Calculated properties

Formula; Space group; Case; Method; Remark; Result; observed
MgLaNO; P4/mmm, no. 123; -; LDA; doubtful: it includes the strain energy of another functional's geometry; formation energy -2.0 eV per atom; -
Ta2Mn2Ir3Rh; Fmmm, no. 69; -; MACE-MPA-0 (machine-learned potential); -; average volume per atom 15 Å³/atom; -
NaYRuH6; F-43m; -1.6% biaxial strain in the (111) plane; GGA-PBEsol; -; "lowest optical-branch frequency at the BZ center (negative for an imaginary mode) 173.5 cm-1; average high-frequency dielectric constant 5.591; direction-averaged n(0) 2.365; signed birefringence (nε − nω) -0.006"; -
half-Heusler TaCoSn; F-43m; -; PBEsol+DMFT; -; computed energy band gap 0.9 eV; -
CuSi2; P4/mmm; -; OFR2; -; "DOS within ~0.2 eV of EF 0.314 states/eV per atom; average Fermi velocity 11.74 10⁵ m/s"; -
Rb2TiBr6 (rubidium hexabromotitanate(IV)); I4/m, no. 87; using the Rb2ZrBr6 cell parameters; B1WC; -; computed lowest direct band-gap energy E_dir 2.658 eV; -
SbSe; P-3m1, no. 164; -; optPBE-vdW; without LO-TO splitting; highest Γ-point phonon frequency 191 cm-1; -
AlBN2; Pmc2_1, no. 26; -; mTASK; -; computed lowest direct band-gap energy E_dir 6.148 eV; -
Ag2NaInBr4; P2/m, no. 10; -; rev-vdW-DF2; -; directional harmonic mean hole mass ⟨1/mh*⟩⁻¹ 0.509 mₑ; -
ordered Sc2Se2.5S0.5; Pm, no. 6; -; LDA; doubtful: it includes the strain energy of another functional's geometry; E_mix (ref. Sc2Se3 and Sc2S3, both P21/m) -0.492 meV/atom; -
TiTa2Ru5Al2; P4/mmm, no. 123; -; LDA; -; average volume per atom 14 Å³/atom; -
Sc3NiCu2; Cmmm, no. 65; -; PET-OMat-S (machine-learned potential); -; "Voigt–Reuss–Hill shear modulus 35.95 GPa; modulus of elasticity (Hill average) 95.58 GPa; VRH Poisson's ratio 0.329; vL (polycrystal) 5.154 km s⁻¹; transverse sound velocity vt of the polycrystalline aggregate 2.601 km s⁻¹; Debye temperature from elastic constants 339.7 K"; -
Sr2Ag; I4/mmm, no. 139; using the Ba2Ag cell parameters; GGA-PBEsol; -; "average Fermi velocity 3.948 10⁵ m/s; direction-averaged Drude plasma frequency 3.997 eV; ωp (basal plane) 3.881 eV; c-axis unscreened plasma energy 4.221 eV; direction-averaged ρλ 16.60 10⁻¹⁶ Ω m²; basal-plane resistivity scaling figure of merit (ρ0λ) 16.88 10⁻¹⁶ Ω m²"; -
Lu2C3N6; C2/m; -; r²SCAN; -; average distance from the Lu site to its 7 nearest neighbors 2.377 Å; -
ordered Sn0.875Ge0.125; Cm, no. 8; -; r²SCAN; -; average volume per atom 34 Å³/atom; -
Th3P4-type trizirconium tetranitride; -; -; mBEEF; -; computed energy band gap 1.1 eV; band gap = 1.6 eV (cubic (c-Zr3N4))
Mg2Zn3Al; R-3m; -0.8% biaxial strain in the (0001) plane; N12; -; average volume per atom 17 Å³/atom; -
CsHS (cesium hydrogen sulfide); P2_1/m, no. 11; +1% biaxial strain in (010), no Poisson relaxation; r²SCAN; without LO-TO splitting; highest Γ-point phonon frequency 2661 cm-1; -
Zr3PdPt2Zn3In3; Imm2, no. 44; -; r²SCAN+SOC; -; DOS within ~0.4 eV of EF 0.350 states/eV per atom; -
ordered Sn0.1Ge0.1Si0.8; Cm, no. 8; -; SCAN; -; directional harmonic mean hole mass ⟨1/mh*⟩⁻¹ 0.211 mₑ; -
InAl4AsSb4; R3m, no. 160; +1.5% strain applied along the [11-20] axis; HSE03; -; computed energy band gap 0.3 eV; -
PtMn; Pm-3m, no. 221; -; HSE; not the ground state; total magnetic moment per atom 2.5 μB per atom; -
SnGeN2; P63/mmc; -; OFR2; -; average volume per atom 14 Å³/atom; -
SrLaAuS3; Cmcm, no. 63; -; MS1; doubtful: it includes the strain energy of another functional's geometry; formation energy -1.7 eV per atom; -